Y2(CN2)3 (space group C2/m), hydrogen at an interstitial site (H_i), in the growth that favours it most by r²SCAN with HSE06 band edges → formation energy with Fermi level at valence band top (charge +1) -0.66 eV, formation energy with Fermi level at valence band top (charge -1) 3.96 eV